Task: estimate the r2SCAN on HSE06 geometries result for the point defect Pt_{i} in wurtzite gallium nitride (charge +3, spin 1/2, about C1 symmetry, nucleus: N with 4 Ga at 1.98 to 2.03 Å and 1 Pt at 2.37 Å, 2.37 Å from the atom with the most spin) (remark: this charge is never the stable one; in a test radical the isotropic part was over 25% off the all-electron value).
Answer: ¹⁴N Fermi contact hyperfine constant 44.7 MHz and ¹⁴N anisotropic hyperfine constant b (A∥ = a + 2b) 7.86 MHz

Q: What does HSE06 give for Be on Al's site next to Sc on Al's site in wurtzite AlN (P63mc) (charge 0, spin 1/2, about C1 symmetry, nucleus: N with 4 Al at 1.89 to 1.90 Å, 2.88 Å from the atom with the most spin)?
A: The ¹⁴N Fermi contact hyperfine constant is 3.80 MHz, the ¹⁴N anisotropic hyperfine constant b (A∥ = a + 2b) is 2.53 MHz, the ¹⁴N NQCC is 0.20 MHz, the EFG asymmetry (V_xx − V_yy)/V_zz is 0.54, the local spin population from Voronoi analysis is 0.043 electrons and the site-projected net spin of s character (PAW sphere) is 0.002 electrons.

Task: estimate the PBEsol on HSE06 geometries result for Mg on B's site next to Si on B's site in h-BN (P63/mmc) (at the measured lattice, charge +1, spin 1/2, about C1 symmetry, nucleus: N with 3 B at 1.43 to 1.45 Å, 2.39 Å from the atom with the most spin).
Answer: ¹⁴N Fermi contact hyperfine constant 6.96 MHz, ¹⁴N anisotropic hyperfine constant b (A∥ = a + 2b) 2.71 MHz, ¹⁴N NQCC 0.33 MHz and local spin population from Voronoi analysis 0.045 electrons

Task: estimate the PBEsol on HSE06 geometries result for the point defect Sc_{Si} in sinoite (disilicon dinitride oxide) (charge +1, spin 1, about C1 symmetry, nucleus: N with 2 Si at 1.73 Å and 1 Sc at 2.08 Å, 3.0 Å from the atom with the most spin).
Answer: ¹⁴N Fermi contact hyperfine constant 4.68 MHz, ¹⁴N anisotropic hyperfine constant b (A∥ = a + 2b) 10.2 MHz, ¹⁴N NQCC 2.85 MHz and local spin population from Voronoi analysis 0.450 electrons

Q: What does DD-PBE0 on HSE06 geometries give for the N_{O}–Hf_{Si} center in alpha-quartz silica (charge +1, spin 1, about C1 symmetry, nucleus: N with 1 Si at 1.81 Å and 1 Hf at 2.33 Å, part of the defect and with the most spin)?
A: The ¹⁴N Fermi contact hyperfine constant is 27.4 MHz, the ¹⁴N anisotropic hyperfine constant b (A∥ = a + 2b) is -22.3 MHz, the ¹⁴N NQCC is -4.83 MHz and the local spin population from Voronoi analysis is 1.878 electrons.

Q: What does HSE06 give for the S_{C}–N_{C} center in 4H-silicon carbide (4H polytype, charge 0, spin 1/2, on the hexagonal site of C and the quasi-cubic site of C, about Cs symmetry, nucleus: N with 4 Si at 1.82 to 2.03 Å, part of the defect, 5.2 Å from the atom with the most spin) (remark: probably depends on the cell's size)?
A: The ¹⁴N Fermi contact hyperfine constant is 0.49 MHz, the ¹⁴N anisotropic hyperfine constant b (A∥ = a + 2b) is 0.18 MHz, the ¹⁴N NQCC is -0.87 MHz, the EFG asymmetry (V_xx − V_yy)/V_zz is 0.45, the local spin population from Voronoi analysis is 0.003 electrons and the integrated p spin density inside the atomic PAW sphere is 0.002 electrons.

Task: estimate the r2SCAN on HSE06 geometries result for the N_{O}–N_{O} center in monoclinic IGZO (P2/m) (Ga and Zn ordered in rows, charge +1, spin 1/2, on the O site with 2 Ga and 2 Zn at a mean 1.99 Å and the O site with 2 Ga and 2 Zn at a mean 1.99 Å, about C2h symmetry, nucleus: N with 1 N at 1.39 Å, 1 Ga at 1.85 Å and 2 Zn at 2.27 to 2.29 Å, part of the defect and with the most spin, mean of 2 alike) (remark: in a test radical the isotropic part was over 25% off the all-electron value).
Answer: ¹⁴N Fermi contact hyperfine constant 28.2 MHz and ¹⁴N anisotropic hyperfine constant b (A∥ = a + 2b) 21.2 MHz

Q: What does HSE06 give for the Si_{N}–Ge_{Si} center in β-silicon nitride (charge +2, spin 1/2, on the N site with 3 Si at a mean 1.74 Å, about Cs symmetry, nucleus: N with 3 Si at 1.72 to 1.74 Å, 3.99 Å from the atom with the most spin, mean of 2 alike)?
A: The ¹⁴N Fermi contact hyperfine constant is 1.71 MHz, the ¹⁴N anisotropic hyperfine constant b (A∥ = a + 2b) is 0.60 MHz, the ¹⁴N NQCC is -2.29 MHz, the EFG asymmetry (V_xx − V_yy)/V_zz is 0.19, the local spin population from Voronoi analysis is 0.009 electrons and the site-projected net spin of s character (PAW sphere) is 0.001 electrons.